Simulation summary

r²SCAN-D4/SMD//B3LYP-D4 run on the aqueous cleavage of the Si-O bond of Si(OSiH3)(OH)2-OSiH3 (a cluster model of SiO2) by F⁻, 4 further explicit waters, etchant at 1 mol/L, associative path (remark: this method missed its lab check) finished: free energy of activation ΔG_act (25 °C, max. rise from reactants or any prior minimum) = 50.0 kJ/mol, log10 of the Eyring rate constant per bond (s⁻¹) at 25 °C and 1 M etchant = 4.0